First-principles data

formula, space group, theory, volume [Å³/atom]
Ge5 Pt3, Pmn2_1, r²SCAN, 17.9